r2SCAN run on Sc6Cu2Ga in Immm finished: average vacancy-set energy = 1.03 eV
r2SCAN run on CaY2Ge4O12 in Cmme finished: elongation of the equilibrium crystal habit = 1.074, flatness of the crystal's equilibrium form = 1.04, percentage of total facet area from the dominant form in the equilibrium morphology = 27 %, average surface energy γ_avg of the Wulff particle = 1.27 J/m2, formation energy of a 5-nanometer particle = -2.466 eV per atom, degree of sphericity of the equilibrium crystal habit = 0.95
r²SCAN+rVV10 run on Cu4HfTe4 (112) in I-42m finished: E_surf = 0.63 J/m2
r²SCAN+rVV10 run on Ga2AlAsTe3 in Cm finished: atomic volume = 28.4 Å³ per atom